Computed values

[RPBE] (01-111)-oriented rhombohedral Pt5Cu6 surface (#166), slab: large: E_ads(O) from RPBE = 1.20 eV
[r2SCAN+U] La15Cu16ScO48 (R3): volume = 11.5 Å³ per atom
[r2SCAN+rVV10] cubic MgZn3S4 (#215): elongation of the Wulff polyhedron = 1, flatness of the equilibrium crystal habit = 1, percentage of total facet area from the dominant form in the equilibrium morphology = 97 %, area-weighted mean surface energy from the Wulff construction = 0.71 J/m², nanoparticle formation energy (size 5 nm) = -1.010 eV/atom, sphericity of the equilibrium crystal shape = 0.914
[HSE06, as a correction to r2SCAN] monoclinic CaYO2(O2) (#8), (010) surface (remark: a learned potential puts a cut that couldn't be used 0.30 J/m² lower): EA (HSE06) = 3.94 eV, ionization energy I from DFT-HSE06 = 6.07 eV
[DD-RSH-CAM with spin-orbit coupling] tetragonal Cu2MgSiTe4 (#121): computed energy gap = 1.59 eV
[DFT (r2SCAN)] monoclinic ScNi3Ga2 (#12): crystal density = 7.47 g/cm³, formation energy with respect to competing phases = 24 meV per atom, atomisation energy per atom = 4.48 eV/atom, Fermi-level density of states = 0.46 per eV per atom
[r2SCAN+rVV10] (110)-oriented tetragonal K4ZrSe4 surface (#137): ionization potential (semilocal DFT) = 4.60 eV, semi-local DFT electron affinity (EA) = 1.38 eV
[DFT (r2SCAN)] monoclinic vanadyl arsenate (VO(AsO4)) (#14): E_form = -1.85 eV/atom